First-principles data

- Er6NiI10 (space group P-1): r2SCAN+rVV10 electron effective mass me* (9° off the b-axis) 0.58 m_e, electron effective mass along a direction 9° from [10−1] 0.61 m_e, electron effective mass along a direction 26° from [111] 1.3 m_e
- strontia (space group P63/mmc): r2SCAN effective mass of conduction electrons within the a–b plane 0.87 m_e, effective electron mass in the c direction 0.59 m_e [measured: SrO (Fm-3m): electron mass = 0.77 m_e (polaron, Hall mobility)]
- PdNiCsF6 (space group C2): r2SCAN+U electron effective mass along a direction 17° from [101] 20 m_e, electron effective mass along b 25 m_e
- urea (CH4ON2) (space group P-421m): r2SCAN+rVV10 effective mass of conduction electrons within the a–b plane 0.82 m_e, effective electron mass in the c direction 0.70 m_e
- LiTl2RhBr6 (space group P-3m1): r2SCAN+rVV10 effective mass of conduction electrons within the a–b plane 0.74 m_e, effective electron mass in the c direction 7.1 m_e
- SnThTl2Te4 (space group P2/m): r2SCAN+rVV10 electron effective mass along b 0.51 m_e, effective mass of electrons in the [101] direction 3.0 m_e
- K2AcNpSe4 (space group P2/m): r2SCAN+rVV10 electron effective mass along b 0.45 m_e, electron mass 13° off the a-axis 0.66 m_e, electron effective mass me* at 13° from the (001) normal 0.84 m_e
- BiMn2O5 (space group Pbam): r2SCAN+U effective electron mass in the c direction 1.5 m_e, electron effective mass along b 5.7 m_e
- barium hafnium sulfide (space group R-3): r2SCAN+rVV10 effective mass of conduction electrons within the a–b plane 1.9 m_e, effective electron mass in the c direction 0.62 m_e
- NaClF6 (space group C2/m): r2SCAN+rVV10 electron effective mass me* at 19° from the (001) normal 1.4 m_e, electron effective mass along b 2.3 m_e, electron mass 19° off the a-axis 41 m_e
- VU2Tl3S6 (space group C2/m): r2SCAN electron effective mass along a direction 7° from [101] 1.9 m_e, electron effective mass along b 2.1 m_e, electron effective mass along a direction 14° from [10−1] 3.7 m_e
- CaNaRb2Br5 (space group Cmc21): r2SCAN+rVV10 me*[100] 0.33 m_e, electron effective mass along b 0.45 m_e, effective electron mass in the c direction 0.45 m_e
- HgSr2F6 (space group Immm): r2SCAN me*[100] 0.65 m_e, electron effective mass along b 0.76 m_e, effective electron mass in the c direction 0.89 m_e
- K2La2USe6 (space group C2/m): r2SCAN+rVV10 electron mass 9° off the a-axis 31 m_e
- Np2VCl8 (space group C2/m): r2SCAN+U+rVV10 electron effective mass along b 17 m_e
- HfCu2Ca2S5 (space group C2/m): r2SCAN electron effective mass along b 0.27 m_e, electron effective mass along a direction 8° from [10−1] 0.46 m_e, electron effective mass along a direction 11° from [101] 3.1 m_e
- MnLaSe3 (space group P21/c): r2SCAN+rVV10 me* at 4° from c 0.22 m_e, electron effective mass m* along a direction tilted 4° from the reciprocal axis a* 2.1 m_e, electron effective mass along b 2.4 m_e
- YNaK2Br6 (space group P21/c): r2SCAN+rVV10 electron effective mass along b 6.9 m_e, electron effective mass me* at 12° from the (001) normal 11 m_e, electron mass 12° off the a-axis 13 m_e
- Ba4Sb2O (space group P21/m): r2SCAN+rVV10 electron effective mass me* at 7° from the (001) normal 0.31 m_e, electron effective mass along b 0.72 m_e, electron mass 7° off the a-axis 1.1 m_e
- Ga2InF9 (space group P321): r2SCAN effective mass of conduction electrons within the a–b plane 0.55 m_e, effective electron mass in the c direction 0.49 m_e
- C6H14Cl2N2O2Zn (space group P-1): r2SCAN+rVV10 electron mass 4° off the a-axis 4.5 m_e, electron effective mass me* at 4° from the (001) normal 15 m_e, effective electron mass at 3° to the b* axis 41 m_e
- Ga2HgSe2 (space group R-3m): r2SCAN+rVV10 effective mass of conduction electrons within the a–b plane 0.28 m_e, effective electron mass in the c direction 0.31 m_e
- TlSrLaCuO5 (space group P4mm): r2SCAN effective mass of conduction electrons within the a–b plane 0.98 m_e, effective electron mass in the c direction 25 m_e
- RhAgS2 (space group P3m1): r2SCAN effective mass of conduction electrons within the a–b plane 0.33 m_e, effective electron mass in the c direction 0.35 m_e